[r2SCAN+D3(BJ)] Te2 Zr1 (P6₃mc, No. 186): unit-cell edge length a = 3.986 Å, unit-cell parameter c = 13.73 Å, crystal density = 6.088 g/cm³, average nearest-neighbor distance = 2.903 Å; vs observed: Te2 Zr1 (P-3m1): density 6.38 g/cm³
[r2SCAN meta-GGA] N1 Ni2 (P4₂/mnm, No. 136): mean density of states in a window of roughly ±0.2 eV centred on E_F = 1.022 states/eV per atom
[PET-OMat-S (machine-learned potential)] Cr1 Nb11 (Cmmm, No. 65): softest optical mode frequency at q = 0 (negative if unstable) = 100.3 1/cm
[SOGGA] Fe1 Pt2 Zn1 (P4/mmm, No. 123): mean atomic volume = 14 Å^3/atom